HSE06 fit to orders run on Ba2Sr2MnFeTa2O12 (P-4m2), transition: Néel finished: mean-field Néel temperature by the fit to orders in HSE06 = 370 K, Curie-Weiss temperature by the fit to orders in HSE06 = -61 K, magnon bandwidth by the fit to orders in HSE06 = 54 meV, magnon speed by the fit to orders in HSE06 = 8.4 km/s
DFT-r2SCAN run on Ba4Bi2O9 (P21/c) finished: density = 7.08 g/cm³, energy above competing phases = 13 meV/atom, cohesive energy = 4.67 eV/atom
HSE06+D3 run on Bi2SiS5 (P-1) finished: calculated band gap = 2.36 eV
r²SCAN+rVV10 run on MgPd5P4 (P2/c) finished: formation energy = -0.50 eV per atom